Calculated properties

formula; symmetry; case; functional; remark; result
rupture of the Hf–N bond of HfF₃-NH₂ (a molecular model of the oxidised surface of hafnium nitride) by the HF₂⁻ anion in water; -; pathway with the entering group first bound to the metal, at 1 M etchant with 3 more explicit waters; ωB97M-V/SMD//B3LYP-D4; "this method missed its lab check; includes the metal's uptake of water; the metal may hold too few waters"; "Gibbs energy of the reactant complex relative to the separated reactants (25 °C) -154.3 kJ/mol; Gibbs energy of the first transition state relative to the separated reactants (Hf-F forms and H transfer, 25 °C) -128.8 kJ/mol; Gibbs energy of the first intermediate relative to the separated reactants (with the bond whole and a new group other than water on the metal, 25 °C) -189.9 kJ/mol; Gibbs energy of the second transition state relative to the separated reactants (Hf-F forms, 25 °C) -165.5 kJ/mol; Gibbs energy of the second intermediate relative to the separated reactants (with the bond whole and a new group other than water on the metal, 25 °C) -227.4 kJ/mol; Gibbs energy of the third transition state relative to the separated reactants (Hf-N breaks, 25 °C) -182.3 kJ/mol"
bare GaN(101̄0) surface; -; "Si atom (in Cl4Si2; bonded to 2 Cl and Si, and to N of the surface; one of 2 alike) of reacted Si2Cl6 (split into Cl4Si2 (on Ga and N) and 2 × Cl (on Ga)), coverage 1.01 × 10¹⁴ cm⁻²"; HSE06 ΔSCF on r2SCAN+rVV10 geometries; "its lab check passed, but had no case like this; other products may be lower"; core-level Si 2p3/2 binding energy (from the vacuum level of the adsorbate-free surface, calibrated to one measured line) 107.55 eV
sellaite (MgF₂); -; interstitial tungsten; DD-RSH-CAM; "a lower state may be missing; this method missed its lab check on levels"; "zero phonon line (electron capture at charge +4) 8.91 eV; relaxation energy (electron capture at charge +4) 1.96 eV; mean phonon energy (electron capture at charge +4) 74 meV; lower bound on the Huang Rhys factor (electron capture at charge +4) 26.4; classical barrier to nonradiative capture (electron capture at charge +4) 6.15 eV; emission peak if radiative (electron capture at charge +4) 6.95 eV"
amorphous Al2O3 on amorphous InGaZnO4; -; "added N atom (bonded to 1 Ga at 1.87 Å, 1 Al at 1.98 Å and 2 In at 2.09 to 2.20 Å; 0.6 Å into the amorphous InGaZnO4 from the interface) at an O vacancy with 2 N in place of 2 O beside it (charge +2; 0.8 Å into the amorphous InGaZnO4 from the interface) in a stack"; HSE06; "one small model of the interface; includes a wider rearrangement of the stack"; intrinsic-atomic-orbital (IAO) charge of N (ground state) -0.99 e
Ti2AlC; P63/mmc; N trapped at a vacancy of Al, N next to 2 Al and 2 Ti, including the vacancy's formation, N taken from N2 gas, removed Al referred to the pure element; r2SCAN; not checked against measurements; "solution energy (without zero-point energy) 1.47 eV; solution energy (with zero-point energy) 1.47 eV"
gaseous Ru(HCOO)Cl(CO)3; -; -; ωB97X-D3(BJ); -; dipole moment 4.21 D
gaseous InF2(OH); -; name: difluoro(hydroxo)indium; binary-encounter-Bethe (BEB) theory on G0W0 levels//ωB97X-D3(BJ); not checked against measurements; electron energy at the peak of the ionization cross section 109 eV
SiHI₂OCH₃ + CH₃OH → SiI₂(OCH₃)₂ + H₂ (gas-phase protonolysis); -; -; CCSD(T)//ωB97X-D3(BJ); "the same calculation in ωB97M-V missed its lab check on activation energies; its basis overbinds saddles with such heavy atoms, so the barrier is probably too low"; activation enthalpy at 298 K (from separated reactants, singlet path) 111.7 kJ/mol
beta-Si₃N₄; P6₃/m; osmium at the silicon position, charge +1, spin 1/2, about Cs symmetry, nucleus: Si with 4 N at 1.71 to 1.75 Å, 3.06 Å from the atom with the most spin, mean of 2 alike; PBEsol on HSE06 geometries; the isotropic part lacks core polarization; "isotropic ²⁹Si hyperfine coupling a 2.52 MHz; axial ²⁹Si hyperfine coupling b (A∥ = a + 2b) -0.55 MHz"
reactant complex of the gas-phase abstraction Al(CH3CH(CH3)O)(CH3)2 + O → Al(CH3CH(CH2)O)(CH3)2 + OH; -; S = 1; ωB97X-D3(BJ); -; "C-H distance (bond that the reaction breaks) 1.10 Å; C-H Mayer bond order (bond that the reaction breaks) 0.95; O-H distance (bond that the reaction forms) 2.68 Å; O-H Mayer bond order (bond that the reaction forms) 0.00"
PdSi; Pnma; isolated 0.86 nm thick (010) slab, 5-layer slab; RPBE on rescaled r2SCAN geometries; -; density of states at the Fermi level 0.462 states/(eV atom)
a-In-Zn-O (cation ratio In:Zn = 1:5); -; "O atom (bonded to 4 Zn; 3.31 Å from the defect) at an O vacancy holding two H (charge 0; as two H on metals; the missing O was bonded to 4 Zn; nearest metals Zn at 1.7 Å, Zn at 2.0 Å, Zn at 2.1 Å, Zn at 2.6 Å and In at 3.1 Å)"; HSE06 on r2SCAN geometries; "such values missed their lab check; a learned potential made the glass"; quadrupole coupling C_Q of ¹⁷O 2.62 MHz
outward diffusion of B at the Si-terminated MnP-type RhSi(011) surface; -; axes b < a < c, 1.3 B atoms/nm², from its most stable site 2.15 to 4.3 Å deep to that up to 2.15 Å deep; RPBE on rescaled rev-vdW-DF2 geometries; not checked against measurements; overall barrier (without zero-point energy) 1.07 eV
intermediate minimum on the potential energy surface for the gas-phase oxidative addition Mo(CO)₅ + HBr → MoHBr(CO)₅; -; on the singlet surface, new bonds made with the old ones still present; ωB97X-V; -; "Br-H distance (bond that the reaction breaks) 1.47 Å; Br-H Mayer bond order (bond that the reaction breaks) 0.81; Mo-Br distance (bond that the reaction forms) 2.89 Å; Mo-Br Mayer bond order (bond that the reaction forms) 0.35; Mo-H distance (bond that the reaction forms) 2.18 Å; Mo-H Mayer bond order (bond that the reaction forms) 0.13"
AlN(10-10), with one OH on each top Al and one H on each top N; -; etch step *NH + HI(g) → I (held as an anion, near the surface but with no covalent bond to it) + *NH-H (HI splitting its H-I bond), 0.93 nm² cell; rev-vdW-DF2//r2SCAN+rVV10; "not checked against measurements; other bonds change too; the surface is metastable, as it has a lower form"; reaction energy (from the separated reactants to the product) -0.82 eV
polar o-Hf₀.₅Zr₀.₅O₂ co-doped with cation-site Al (6.25%) and anion-site F (3.12%); -; at zero stress, one Hf₁₅Zr₁₅Al₂O₆₂F₂ SQS realization, spatially uniform switching, roles of polar and spacer layers exchanged; r2SCAN+rVV10; -; "mean travel of the anions relative to the cations 0.485 Å; effective charge of an anion over its travel -1.91 e"
V2AlC; P63/mmc; MAX-phase structure, in tension along [10-10], other stresses relaxed; r2SCAN; -; "true tensile stress (at 15% tensile strain) 27.9 GPa; true tensile stress (at 17.5% tensile strain) 29.5 GPa; true tensile stress (at 20% tensile strain) 30.3 GPa; true tensile stress (at 22.5% tensile strain) 31.2 GPa; true tensile stress (at 25% tensile strain) 31.5 GPa; true tensile stress (at 27.5% tensile strain) 31.6 GPa"
the third transition state in the aqueous cleavage of the Ge-O bond of Ge(OH)F2-OSiH3 (a cluster model of SiGe's oxide) by HCl; -; "3 further explicit waters, etchant at 1 mol/L, its parts already together, associative path; at this point: 2 H transfers"; ωB97M-V/SMD//B3LYP-D4; -; "Ge-O Wiberg bond order (bond to the leaving group) 0.46; intrinsic atomic orbital charge on the central Ge 1.64 e; intrinsic atomic orbital charge on the leaving O -0.88 e"
pristine Cu(111) surface; -; "reaction Me* + H* → CH4 (ligand's removal by adsorbed hydrogen; following CH4 → Me* + H*), 0.88 nm² supercell"; transition-state theory on RPBE//r2SCAN+rVV10; not checked against measurements; "log10 of the rate constant of crossing the barrier in s⁻¹ (100 °C) 4.5; log10 of the rate constant of crossing the barrier in s⁻¹ (200 °C) 6.4; log10 of the rate constant of crossing the barrier in s⁻¹ (300 °C) 7.7; log10 of the rate constant of crossing the barrier in s⁻¹ (400 °C) 8.6"
a-In-Zn-O (cation ratio In:Zn = 1:2); -; O atom (bonded to 2 In and 2 Zn at 2.04 to 2.13 Å), melt-quench model no. 5, without defects; LAK on r2SCAN geometries; "such values missed their lab check; a learned potential made the glass"; quadrupole coupling C_Q of ¹⁷O -1.56 MHz
complex of an O vacancy and 2 substitutional La (replacing 2 neighboring Hf) close to the amorphous HfO₂/amorphous InGaZnO₄ interface; -; a-HfO₂ side of interface 1, d = 5.7 Å; TASK; "one site in one model; shallow levels aren't counted"; "stable charge with the Fermi level at the VBM of amorphous InGaZnO4 2 e; stable charge with the Fermi level at the CBM of amorphous InGaZnO4 0.00 e"
the reaction Ta(CH3OH)(CH3O)3(NH2)* → Ta(CH3O)3(NH2)* + CH3OH* on N-terminated ε-TaN(10-11); -; -; harmonic transition-state theory on optB88-vdW//rev-vdW-DF2; the same calculation in rev-vdW-DF2 missed its lab check on barriers; "log10 of the forward rate constant in s⁻¹ (200 °C) 9.3; log10 of the forward rate constant in s⁻¹ (300 °C) 10.1; log10 of the forward rate constant in s⁻¹ (400 °C) 10.6; log10 of the backward rate constant in s⁻¹ (300 °C, per site at unit coverages) 1.0"
rhombohedral TiBaO₃; -; interstitial sodium; DD-RSH-CAM; this charge state isn't settled; "distance from the Na atom to its nearest neighbour, O (charge +1) 2.06 Å; distance from the Na atom to its nearest neighbour, O (charge 0) 2.07 Å"
SiHCl₂* on NbSi₂(101̄2) (Si-terminated) with 16.3 F per nm² pre-adsorbed; -; supercell area of 1.53 nm²; optB88-vdW//rev-vdW-DF2; "the same calculation in rev-vdW-DF2 missed its lab check on clean surfaces; the surface itself rearranges; the layer rearranges into a higher form than its reference, and a lower one may exist; an adsorbed state may be short-lived; the layer has a lower arrangement that the search missed; may include a further rebuilding of the surface"; "formation energy (against HCl(g), SiH4(g) and H2(g)) -0.84 eV; change in adsorption energy from the clean surface (positive if weaker) 1.66 eV"